Calculated properties

Calculations on brownmillerite Al2Ca2O5 (temperature: 300 K) with r²SCAN yield a frequency below which heat is carried (50%) of 84 cm-1 and a frequency below which heat is carried (90%) of 454 cm-1.